r2SCAN ΔSCF on HSE06 geometries predicts that an Al atom (bonded to 3 O at 1.76 to 1.78 Å and 1 N at 1.82 Å; bonded to the added N; 0.5 Å into the amorphous Al2O3 from the interface) at an O vacancy with added NH (charge 0; 1.2 Å into the amorphous InGaZnO4 from the interface) in a stack of non-crystalline Al2O3 layer over a non-crystalline InGaZnO4 underlayer (remark: atoms' shifts narrowly missed their lab check; one small model of the interface; the frozen core made Al's shifts 12% off in test molecules) has a core-level Al 2p binding-energy shift (relative to the same atom without the defect) of -0.22 eV.

LAK ΔSCF on r2SCAN geometries gives an Al atom (bonded to 5 O at 1.75 to 1.99 Å; 4.0 Å into the amorphous Al2O3 from the electrode's outer plane) in a stack of amorphous Al2O3 between TiN(001) electrodes with 5.2 more O per nm² (remark: atoms' shifts narrowly missed their lab check; one small model of the interface; the stack has a lower, rebuilt form; the shift's zero is unsure by a few tenths of an eV; the frozen core made Al's shifts 12% off in test molecules) a core-level Al 2p binding-energy shift (relative to the mean line 3 to 5.5 Å from the metal in the amorphous Al2O3) of -0.32 eV.

PBEsol ΔSCF on r2SCAN geometries gives a vacancy of Al next to interstitial H in α-Al2O3 (R-3c) (charge -2, atom: Al with 6 O at 1.84 to 1.98 Å, 2.5 Å from the defect) (remark: such values missed their lab check, which had only other elements) a core-level Al 2p binding-energy shift (relative to the perfect crystal) of -1.37 eV.

r2SCAN ΔSCF predicts that Al on Si's site next to As on Si's site in diamond cubic Si (Fd-3m) (charge 0, atom: Al with 3 Si at 2.41 Å and 1 As at 2.48 Å, part of the defect) (remark: such values missed their lab check, which had only other elements; one k-point can split like atoms by about 0.3 eV) has a core-level Al 2p binding-energy shift (relative to Al on Si's site at charge -1) of 0.82 eV, an initial-state part of the Al 2p shift (relative to Al on Si's site at charge -1) of 0.78 eV and a final-state (screening) part of the Al 2p shift (relative to Al on Si's site at charge -1) of 0.04 eV.

HSE06 ΔSCF on r2SCAN geometries predicts that F_O in rhombohedral lanthanum aluminate (charge +1, atom: Al with 5 O at 1.82 to 1.88 Å and 1 F at 2.02 Å, 2.0 Å from the defect) (remark: such values missed their lab check, which had only other elements) has a core-level Al 2p binding-energy shift (relative to the perfect crystal) of 0.42 eV.

r2SCAN ΔSCF on HSE06 geometries predicts that an Al atom (bonded to 3 N at 1.86 Å; 2.0 Å from the defect's centre; 6.0 Å into the Al0.25Ga0.75N from the interface at the Ga face (0001) of Al0.25Ga0.75N) at an N vacancy (charge +1; 6.1 Å into the Al0.25Ga0.75N from the interface at the N face (000-1) of Al0.25Ga0.75N) in a stack of Al2O3 on (0001)-oriented Al0.25Ga0.75N (remark: atoms' shifts narrowly missed their lab check; one small model of the interface; the glass has partly ordered; the frozen core made Al's shifts 12% off in test molecules) has a core-level Al 2p binding-energy shift (relative to the mean line inside the Al0.25Ga0.75N without the defect) of 0.75 eV.

HSE06 ΔSCF on r2SCAN geometries gives the Al_Ga-N_i associate in GaN (gallium nitride) (charge -1, atom: Al with 5 N at 1.85 to 1.96 Å, part of the defect) (remark: such values missed their lab check, which had only other elements) a core-level Al 2p binding-energy shift (relative to Al on Ga's site at charge 0) of -0.73 eV.

HSE06 ΔSCF on HSE06+D3(BJ) geometries gives an Al atom (bonded to 4 O at 1.74 to 1.82 Å; 2.2 Å into the amorphous Al2O3 from the interface) in a stack of amorphous Al2O3 on single-layer WSe2 (remark: atoms' shifts narrowly missed their lab check; one small model of the interface; the frozen core made Al's shifts 12% off in test molecules) a core-level Al 2p binding-energy shift (relative to the mean line inside the amorphous Al2O3) of -0.12 eV.